4H-CSi, antimony substituting for silicon, 2b site, CN = 4 (C), d<sub>avg</sub> = 1.89 Å; DD-RSH-CAM; d<sub>min</sub>(Sb–C), q = +1 2.05 Å; magnitude of the Sb displacement from its lattice site for defect charge +1 0.00 Å